r2SCAN+rVV10//rev-vdW-DF2 run on the reaction Mo(cyclo[CCHCHCHCHCH])* → Mo* + cyclo[CCHCHCHCHCH]* on Mo(321) precovered with 7.2 C per nm², 1.11 nm² cell (remark: the same calculation in rev-vdW-DF2 missed its lab check on clean surfaces' barriers; the surface itself rearranges; the layer rearranges into a higher form than its reference, and a lower one may exist; the barrier may be far too high, as the path may not begin at the reactant's lowest pose) finished: activation barrier from the adsorbed reactant = 1.79 eV
r2SCAN+rVV10//rev-vdW-DF2 run on surface reaction CC(O)O_ads → CO2_ads + C_ads over Ir(100) (remark: the same calculation in rev-vdW-DF2 missed its lab check) finished: activation barrier from the adsorbed reactant = 0.63 eV